Task: estimate the MGGAC result for a neutral selenium antisite on the lead site (site 4 of 6) in Pb6SnSe4Te3 in No. 8 (42-atom supercell).
Answer: total spin magnetic moment of the cell 2 μB and highest spin moment of any atom 0.579 μB

Task: estimate the DFT (r2SCAN) result for Ca substituting for Sr (site 2 of 2) in Sr8AuAs5 in I-4 (1 in 16).
Answer: calculated largest energy gap near the Fermi level 1.174 eV and calculated occupied-unoccupied gap 1.174 eV